| formula | space group | system | functional | remark | result |
|---|---|---|---|---|---|
| Al₂O₃ layer on the 4H-SiC(0001) surface | - | Al atom (bonded to 5 O at 1.88 to 2.05 Å; 4.1 Å from the defect's centre; 2.1 Å into the amorphous Al2O3 from the interface at the Si face (0001) of 4H-SiC) at interstitial H (charge +1; 4.0 Å into the amorphous Al2O3 from the interface at the Si face (0001) of 4H-SiC) in a stack | HSE06 ΔSCF | atoms' shifts narrowly missed their lab check; one small model of the interface; the frozen core made Al's shifts 12% off in test molecules | Al 2p core-level shift with respect to the mean binding energy in the interior of a-Al₂O₃ without the defect 0.88 eV |
| a-InZnO (In:Zn = 5:1) | - | O atom (bonded to 3 In and 1 Zn; 3.99 Å from the defect) at an O vacancy (charge 0; the missing O was bonded to 3 In; nearest metals In at 1.8 Å, In at 1.9 Å, In at 2.4 Å, Zn at 3.0 Å and In at 3.8 Å) | r²SCAN | such values missed their lab check; a learned potential made the glass | ¹⁷O quadrupole coupling constant (C_Q) 1.45 MHz; η (EFG) 0.79 |
| monoclinic hafnium(IV) oxide | - | Ba-for-Hf substitution paired with a S-for-O substitution, charge +2, on the O site with 3 Hf at 2.04 to 2.14 Å | r²SCAN | - | Bader charge of one O atom 3.3 Å from the defect center -1.34 e; Bader charge of one O atom 3.4 Å from the defect center -1.32 e; Bader charge of one Hf atom 3.6 Å from the defect center 2.59 e; Bader charge of one Hf atom 3.7 Å from the defect center 2.59 e; Bader charge of one O atom 3.8 Å from the defect center -1.32 e; mean Bader charge per atom for 2 O atoms lying 4.1 Å from the defect center -1.26 e |
| a-SiO₂ terminated by OH at an areal density of 4.1 nm⁻² | - | band of the N-C stretch of CH3 bonded to N (mixed with the N-C stretch of CH2 bonded to C and N; one mode per cell) at the reacting site after the step O-H* + (O)2Hf(NEtMe)2* → (O)3Hf(NEtMe)* + HNEtMe (earlier: Hf(NEtMe)4 binds at O-H and loses NEtMe as HNEtMe, then the grafted group loses NEtMe as HNEtMe to another O-H), 1.5 nm² cell | rev-vdW-DF2 | not checked against measurements; one small patch, and a learned potential made the glass; the product may have lower forms | absolute IR intensity A per cell (E-field perpendicular to the surface) 0.1 km/mol |
| Ni(PF₃)₃ adsorbate on NiAl(100), Al-terminated | - | - | rev-vdW-DF2 | this method missed its lab check; some starts fell apart, so it may be short-lived | formation energy relative to Ni(s), HF(g), PH₃(g) and H₂(g) -7.36 eV |
| reaction Hf(N(CH3)2)3Cp(NH)* → Hf(N(CH3)2)2Cp(NH)* + N(CH3)2* on Hf/N-terminated HfN(100) | - | - | rev-vdW-DF2 | this method missed its lab check | energy barrier for the surface reaction from the adsorbed initial state 0.47 eV |
| amorphous In-Ga-Zn oxide (In:Ga:Zn = 3:2:1) | - | In atom (bonded to 6 O; 3.74 Å from the defect) at an O vacancy holding one H (charge -1; as H on metal; the missing O was bonded to 2 In, 1 Ga and 1 Zn; nearest metals Ga at 2.1 Å, In at 2.1 Å, Zn at 2.5 Å, In at 2.5 Å and In at 3.6 Å) | HSE06 on r2SCAN geometries | such values missed their lab check, which had only other elements; a learned potential made the glass; metals trap two of the electrons, and in HSE06 such forms are almost never as stable as charge +1; includes a lasting rearrangement of the glass; the sign means little, as η is near 1 | C_Q(¹¹⁵In) 151 MHz |
| a-InGaO (In:Ga = 1:5) | - | O atom (neighbours Ga at 1.85 Å (which has 4 O), Ga at 1.86 Å (4 O), In at 2.16 Å (5 O)), defect-free, quenched sample 2, 1 eV broadening, energy scale calibrated to ZnO's measured peak | r2SCAN with a full core hole | not checked against measurements; a learned potential made the glass | absolute height of the 1st of 4 peaks in the oxygen K-edge absorption spectrum 1.19 Mb; oxygen K-edge photoabsorption cross section at peak 2 of 4 0.92 Mb; oxygen K-edge X-ray absorption cross section at peak 3 of 4 0.59 Mb; cross section at the 4th of 4 maxima in the O K-edge XANES 0.36 Mb |
| amorphous 1:4:1 indium-gallium-zinc oxide | - | O atom (bonded to 2 In and 1 Ga; 2.81 Å from the defect) at an O vacancy holding one H (charge +1; as H on metal; the missing O was bonded to 3 Ga; nearest metals Ga at 1.7 Å, Ga at 1.9 Å, Ga at 2.4 Å, Ga at 3.6 Å and Ga at 3.8 Å) | HSE06 on r2SCAN geometries | such values missed their lab check; a learned potential made the glass | ¹⁷O quadrupole coupling constant (C_Q) 5.35 MHz |
| Si vacancy near the relaxed Si₀.₇₅Ge₀.₂₅(001)/SiO₂ interface | - | 7.9 Å into the Si0.75Ge0.25 from interface 1, at a site bonded to 1 Ge + 3 Si | HSE | one site in one model; the defect moves or rebonds away from this site; this method missed its lab check; includes rebonding | Franck–Condon (vertical) charge transition level, 0 → -1, above the Si₀.₇₅Ge₀.₂₅ valence band edge 0.62 eV; relaxation energy after the vertical transition from charge 0 to -1 0.19 eV; Franck–Condon (vertical) charge transition level, -1 → 0, above the Si₀.₇₅Ge₀.₂₅ valence band edge 0.15 eV; relaxation energy after the vertical transition from charge -1 to 0 0.28 eV; total mass-weighted displacement, 0/-1 11.8 amu^½ Å |
| 4H-carborundum | - | As-for-Si substitution paired with a P-for-C substitution, on the hexagonal site of C and the quasi-cubic site of Si, net spin 0 μB at charge +2 and 1 μB at charge +1, in a metastable form at charge +2 | HISS | the same atoms are lower as another defect; one charge is never the lowest (negative U); the pair isn't bound at some charges; from an extrapolated curve; such barriers missed their lab check, and real ones can be far lower | height of the crossing point above the initial-state minimum in the configuration coordinate diagram, electron capture at q = +2 0.05 eV; Marcus electron-capture barrier, q = +2 0.00 eV; nonradiative hole capture barrier in the Marcus approximation, charge state +1 before capture 1.96 eV |
| ZB gallium monoarsenide | - | Hf-for-Ga substitution, neutral, 1 unpaired electron, 1e20 defects/cm³ | HSE06 (partly with r2SCAN force constants) + T-matrix and Boltzmann transport | the same calculation in r2SCAN missed its lab check; leaves out scattering by the defect's spin or reorientation; from a small supercell, whose images affect the defect strongly; the force constants are rough | average inverse relaxation time for phonon-defect scattering at 0.5 THz 0.15 ns⁻¹; average inverse relaxation time for phonon-defect scattering at 1 THz 3.1 ns⁻¹; average inverse relaxation time for phonon-defect scattering at 1.5 THz 80 ns⁻¹; average inverse relaxation time for phonon-defect scattering at 2 THz 94 ns⁻¹; average inverse relaxation time for phonon-defect scattering at 3 THz 53 ns⁻¹; average inverse relaxation time for phonon-defect scattering at 4 THz 7.4 ns⁻¹ |
| wurtzite GaN | P63mc | Ca on Ga's site next to Mn on Ga's site, charge +1, spin 1, about Cs symmetry, nucleus: Ca with 4 N at 2.21 to 2.29 Å, part of the defect, 3.18 Å from the atom with the most spin | PBEsol on HSE06 geometries | - | ⁴³Ca quadrupolar coupling constant CQ -2.16 MHz; Voronoi atomic spin population ρ 0.007 electrons |
| amorphous indium tungsten oxide (In:W = 5:1 in atomic ratio) with interstitial hydrogen | - | 165-atom sample no. 6 | HSE06 (relaxed in HSE06) + transition-state theory with r2SCAN prefactors | a learned potential made the glass; the activation energy is too high, to judge by measurements on In-Ga-Zn oxides | base-10 logarithm of the defect diffusivity in cm²/s at 100 °C in the +1 charge state -19.6; base-10 logarithm of the defect diffusivity in cm²/s at 200 °C in the +1 charge state -15.4; base-10 logarithm of the defect diffusivity in cm²/s at 300 °C in the +1 charge state -12.7; base-10 logarithm of the defect diffusivity in cm²/s at 400 °C in the +1 charge state -10.8 |
| polar o-phase (Pca21) ZrO₂ (001) film with 6 layers of metal ions and vacuum on both sides | - | polar axis c, 1×2 cell, with 2 × (OH⁻ added on the positive face and H⁺ added on the negative face), doped with 1 Ta for Zr and 1 N for O per 53 Å² cell, dopants in the outermost cation layer at the polarization's positive face | LDA on r2SCAN+rVV10 geometries | not checked against measurements; includes a lasting rearrangement of the host | Ta solution energy with monoclinic TaON as source and monoclinic ZrO₂ as sink -0.531 eV per Ta |
| amorphous InGaZnO4 of low density (5.53 g/cm³) | - | O atom (bonded to 1 In, 1 Ga and 1 Zn; 2.80 Å from the defect) at an O vacancy holding one H (charge -1; as H on metal; the missing O was bonded to 1 Ga and 2 Zn; nearest metals Zn at 1.2 Å, Zn at 1.8 Å, Ga at 1.9 Å, Zn at 3.3 Å and Ga at 3.8 Å) | LAK on r2SCAN geometries | such values missed their lab check; a learned potential made the glass; it may ionize in a larger cell; metals trap two of the electrons, and in HSE06 such forms are almost never as stable as charge +1 | ¹⁷O quadrupole coupling constant (C_Q) 4.94 MHz |